Computed values

When ordered PbS0.75Se0.25 [Pmmn, No. 59] is calculated with DFT (PBEsol), the E_form is -0.5 eV per atom.
We ran PBEsol+U on holmium dodecaboride [Fm-3m, No. 225] and found that its total magnetic moment per atom is 0.3 μ_B/atom.
We ran hybrid DFT (HSE06) on KTaO3 [R-3] and found that its computed VBM–CBM gap is 6.2 eV. In the lab, KTaO3 (perovskite, Pm-3m) shows a band gap of 3.5 eV (approximate).
We ran HSE12 on Fe incorporated on the Ru sublattice (Fe_{Ru}) in YRu4P2 [P42/mnm, No. 136] (1 out of 16) and found that its electronic density of states near the Fermi level (within about 0.4 eV) is 0.343 states/eV per atom, its spin polarization near the Fermi level is -5.52 %, its M_tot per cell is 6.521 μB and its maximum local spin moment is 3.509 μB.
When Al substituting for Zn (site 1 of 3) in MgZnSSe [Cm] (1 in 9) is calculated with DFT (PBEsol) (remark: doubtful), the substitution energy is 0.9 eV.
We ran DFT (LDA) on a (10-10) slab of hexagonal rhodium monoboride (d_slab = 5.8 Å) (remark: doubtful: it includes the strain energy of another functional's geometry) and found that its surface energy σ is 2.9 J m⁻².
When ordered Cs0.5Rb0.5NaZnS2 [C2, No. 5] is calculated with hybrid DFT (HSE06), the E_form is -1.1 eV per atom.
When Fe2Sn3Pb [Fmm2, No. 42] is calculated with SevenNet-l3i5 (machine-learned potential), the E_form is 0.1 eV per atom.